Cu_i at the Al core of the full 60° dislocation in aluminum arsenide [F$\bar{4}$3m] (Burgers vector 1/2⟨110⟩, line along ⟨110⟩, glide plane (111), core structure: glide set, with a 5/7 ring and a single period, one defect per 16.1 Å of line) was studied in r2SCAN meta-GGA, where its Cu nearest-neighbour distance at the dislocation core (q = -1) equals 2.40 Å, its Löwdin charge on Cu at the dislocation core in charge state -1 equals 0.71 e, its distance of the lowest-energy site from the dislocation core centre, charge state -1 equals 1.1 Å and its ΔV/V (Voronoi) of its most favorable site in the clean core (q = -1) equals 8.1 %.